DFT results

- cubic GaAs (gallium monoarsenide) [F-43m], Sn substituting for Ga at the As core of a 30° Shockley partial, Burgers vector 1/6⟨112⟩, line along ⟨110⟩, glide plane (111), core structure: glide set, with its core atoms paired along the line, one defect per 16.0 Å of line: HSE06 on r²SCAN geometries (remark: not checked against measurements) most stable charge state at the dislocation core with the Fermi level at mid-gap -1 e, most stable charge state in the bulk with the Fermi level at mid-gap 1 e
- thallium interstitial in amorphous Al₂O₃, EF at midgap: PBEsol on r²SCAN geometries (remark: not checked against measurements; a learned potential made the glass) most stable charge state 1 e
- an extra La atom in amorphous Nb2O5, Fermi level at mid-gap: HSE06 on r²SCAN geometries (remark: not checked against measurements; a learned potential made the glass) most stable charge state 3 e
- magnesium interstitial in amorphous Zn₂SiO₄, EF at midgap: PBEsol on r²SCAN geometries (remark: not checked against measurements; a learned potential made the glass) most stable charge state 2 e
- extra Be atom in porous organosilicate glass (SiCOH) with two methyl groups to three Si, EF at midgap: r2SCAN meta-GGA (remark: not checked against measurements; the glass is a bond-switching model; no lower charge was tried) most stable charge state 0.00 e
- cubic BAs (boron monoarsenide) [F-43m], Be interstitial at the B-core 90° Shockley partial dislocation, Burgers vector 1/6⟨112⟩, line along ⟨110⟩, glide plane (111), core structure: glide set, with the double-period reconstruction, one defect per 13.5 Å of line: HSE06 on r²SCAN geometries (remark: not checked against measurements) most stable charge state at the dislocation core with the Fermi level at mid-gap 2 e, most stable charge state in the bulk with the Fermi level at mid-gap 2 e, +2/+1 charge-state transition energy in the bulk crystal, away from the dislocation, referenced to the bulk valence band edge 1.26 eV, +1/0 charge-state transition energy in the bulk crystal, away from the dislocation, referenced to the bulk valence band edge 1.63 eV
- cubic InP (indium monophosphide) [F-43m], substitutional As on the P site at the P-core 30° Shockley partial, Burgers vector 1/6⟨112⟩, line along ⟨110⟩, glide plane (111), core structure: glide set, with its core atoms paired along the line, one defect per 16.7 Å of line: HSE06 on r²SCAN geometries (remark: not checked against measurements) most stable charge state at the dislocation core with the Fermi level at mid-gap 0.00 e, most stable charge state in the bulk with the Fermi level at mid-gap 0.00 e
- an extra Pb atom in organosilicate glass (SiCOH) with CH2 as a quarter of its bridges, Fermi level at mid-gap: r²SCAN+rVV10 on r²SCAN geometries (remark: not checked against measurements; the glass is a bond-switching model; no lower charge was tried) most stable charge state 0.00 e
- an extra Ti atom in hydrogenated amorphous silicon carbonitride (SiCN:H) with 21% H, Fermi level at mid-gap: PBEsol on r²SCAN geometries (remark: not checked against measurements; the glass is a bond-switching model; no lower charge was tried; the guest binds to a flaw of the glass in some cells) most stable charge state 0.00 e
- hexagonal SiC (carborundum) [P6₃mc], substitutional Al on the Si site at the Si-core vacancy-type Frank partial, polytype 4H, Burgers vector b = 1/4[0001], line sense ⟨11-20⟩, fault lying in (0001), best core structure located, defects 12.3 Å apart along the core: HSE06 on r²SCAN geometries (remark: not checked against measurements) most stable charge state at the dislocation core with the Fermi level at mid-gap 0.00 e, most stable charge state in the bulk with the Fermi level at mid-gap -1 e, charge transition level ε(+1/0) at the dislocation core, relative to the bulk VBM 1.38 eV, charge transition level ε(0/-1) at the dislocation core, relative to the bulk VBM 1.69 eV
- gallium interstitial in amorphous La₂O₃, EF at midgap: HSE06 on r²SCAN geometries (remark: not checked against measurements; a learned potential made the glass; this method may prefer other sites) most stable charge state 3 e
- an extra Ag atom in amorphous SiO2 of ordinary density, built by bond switching, Fermi level at mid-gap: PBEsol on r²SCAN geometries (remark: not checked against measurements; the glass is a bond-switching model) most stable charge state 1 e
- an extra Mn atom in hydrogenated amorphous silicon nitride (SiN:H) with 20% H, Fermi level at mid-gap: DD-PBE0 on r²SCAN geometries (remark: not checked against measurements; the glass is a bond-switching model; no lower charge was tried; the guest binds to a flaw of the glass in some cells) most stable charge state 0.00 e
- cubic CdTe (cadmium(II) telluride) [F-43m], vacant Cd site at the Cd-core 30° Shockley partial dislocation, Burgers vector 1/6⟨112⟩, line along ⟨110⟩, glide plane (111), core structure: glide set, unreconstructed, one defect per 18.5 Å of line: HSE06 on r²SCAN geometries (remark: not checked against measurements) most stable charge state at the dislocation core with the Fermi level at mid-gap -2 e, most stable charge state in the bulk with the Fermi level at mid-gap -2 e, 0/-2 charge-state transition energy in the bulk crystal, away from the dislocation, referenced to the bulk valence band edge 0.54 eV
- an extra Ir atom in amorphous MgSiO3, Fermi level at mid-gap: DD-PBE0 on r²SCAN geometries (remark: not checked against measurements; a learned potential made the glass) most stable charge state 1 e
- Si-rich a-SiN:H (13% H) containing one added Co atom, EF at midgap: PBEsol on r²SCAN geometries (remark: not checked against measurements; the glass is a bond-switching model; no lower charge was tried; this method may prefer other sites) most stable charge state -1 e
- cubic GaSb (gallium(III) antimonide) [F-43m], B substituting for Ga at the Sb core of a 30° Shockley partial, Burgers vector 1/6⟨112⟩, line along ⟨110⟩, glide plane (111), core structure: glide set, with its core atoms paired along the line, one defect per 17.3 Å of line: HSE06 on r²SCAN geometries (remark: not checked against measurements; an electronic state is unsure) most stable charge state at the dislocation core with the Fermi level at mid-gap 0.00 e, most stable charge state in the bulk with the Fermi level at mid-gap 0.00 e
- an extra Ni atom in amorphous ZrSiO4, Fermi level at mid-gap: DD-PBE0 on r²SCAN geometries (remark: not checked against measurements; a learned potential made the glass) most stable charge state 2 e
- added rhodium atom in amorphous SiOₓ at x = 1.5, EF at midgap: r²SCAN+rVV10 on r²SCAN geometries (remark: not checked against measurements; the glass is a bond-switching model; no lower charge was tried) most stable charge state 0.00 e
- scandium interstitial in amorphous La₂O₃, EF at midgap: PBEsol on r²SCAN geometries (remark: not checked against measurements; a learned potential made the glass; this method may prefer other sites) most stable charge state 3 e
- interstitial W in a-C:H (36 at.% H), EF at midgap: HSE06 on r²SCAN geometries (remark: not checked against measurements; the glass is a bond-switching model; no lower charge was tried; an electronic state is unsure) most stable charge state 0.00 e